Simulation summary

## monoclinic MoPdSe4 (#14)
AM05 results
remark: doubtful: it includes the strain energy of another functional's geometry
energy of mixing from PdSe2 and MoSe2 in the Pa-3 structure: -108.7 meV/atom